Calculated properties

We ran transition-state theory on rev-vdW-DF2//r2SCAN+rVV10 on the reaction F* + HfCl4 → Cl* + HfFCl3 on a-HfO2 surface covered with fluorine at 6.7 atoms/nm² (1.19 nm² supercell, gas pressure 10 Pa) (remark: this method missed its lab check on sticking probabilities; includes a rearrangement of the surface; one patch of a glass that a learned potential made; the saddle may be that of another motion; the slab has a lower form) and found that its activation energy for reaction out of the adsorbed state from the Arrhenius equation at 250 °C is 0.58 eV, its log10 of the rate constant from the adsorbed state in s⁻¹ at 250 °C is 7.2 and its base-10 logarithm of the per-site forward rate in s⁻¹ at 250 °C, assuming no reverse reaction is 4.1.
We ran optB88-vdW//r2SCAN+rVV10 on RuO4 adsorbed on a full inhibitor layer of 1-octanethiol (bound by OctSH → C8H17S* + ½ H2; 5.7 per nm²), less one molecule per cell, on clean (0001) surface of ruthenium (1.57 nm² supercell) (remark: not checked against measurements; its electronic state is in doubt; the reference layer relaxed to a lower form) and found that its adsorption energy of the intact molecule, negative when bound is -3.74 eV.